At the ωB97X-D3(BJ) level, the product complex of the gas-phase ligand exchange TaF5 + In(CH3)3 → Ta(CH3)F4 + In(CH3)2F (singlet) shows an In-F internuclear distance for the bond formed in going from reactants to products of 2.20 Å and a MBO of the In–F bond that forms in the reaction of 0.27.